formula & case & theory & remark & core-level Hf 4f7/2 binding-energy shift (relative to the substrate's own line) [eV] \\
\hline
bare monoclinic HfO2(001) & surface Hf atom (bonded to 5 O, and to F of the adsorbate; 0.8 Å below the adsorbate-free surface's top heavy atom) beside intact adsorbed XeF2, coverage 0.95 per nm² & HSE06 ΔSCF on r2SCAN+rVV10 geometries & its lab check passed, but had no case like this; the surface is metastable, as it has a lower form; at best metastable, as a reacted form is lower; less sure for a transition metal in a compound & 0.18 \\